Computed values

Within DFT-r2SCAN, ScMnCu4In2 (P4/mmm) is found to have a ⟨q_Bader⟩(Sc) of 1.50 e, a ⟨q_Bader⟩(Mn) of 0.67 e, a ⟨q_Bader⟩(Cu) of -0.52 e and a ⟨q_Bader⟩(In) of -0.05 e. LaPdGa3Ge (#107) was studied in DFT-r2SCAN, where its ⟨q_Bader⟩(La) equals 1.47 e, its ⟨q_Bader⟩(Pd) equals -1.00 e, its ⟨q_Bader⟩(Ga) equals 0.10 e and its ⟨q_Bader⟩(Ge) equals -0.77 e. Within r²SCAN+rVV10, Ba2InSe4 (P21/m) is found to have a ⟨q_Bader⟩(Ba) of 1.46 e, a ⟨q_Bader⟩(In) of 1.03 e and a ⟨q_Bader⟩(Se) of -0.99 e. Within DFT-r2SCAN, Mg2AgIn2 (#38) is found to have a ⟨q_Bader⟩(Mg) of 1.47 e, a ⟨q_Bader⟩(Ag) of -0.99 e and a ⟨q_Bader⟩(In) of -0.97 e. Within DFT-r2SCAN, ordered Sc2Sn0.5Si0.5C (#187) is found to have a ⟨q_Bader⟩(Sc) of 1.66 e, a ⟨q_Bader⟩(Sn) of -1.00 e, a ⟨q_Bader⟩(Si) of -1.24 e and a ⟨q_Bader⟩(C) of -2.21 e. Mg2Rh3Sn2 (R3m) was studied in DFT-r2SCAN, where its ⟨q_Bader⟩(Mg) equals 1.60 e, its ⟨q_Bader⟩(Rh) equals -1.23 e and its ⟨q_Bader⟩(Sn) equals 0.25 e. Within DFT-r2SCAN, Hf3Pd2CuZn3 (#189) is found to have a ⟨q_Bader⟩(Hf) of 1.67 e, a ⟨q_Bader⟩(Pd) of -1.70 e, a ⟨q_Bader⟩(Cu) of -0.75 e and a ⟨q_Bader⟩(Zn) of -0.29 e. Within DFT-r2SCAN, Sc7Au2S2 (Imm2) is found to have a ⟨q_Bader⟩(Sc) of 1.36 e, a ⟨q_Bader⟩(Au) of -2.93 e and a ⟨q_Bader⟩(S) of -1.76 e.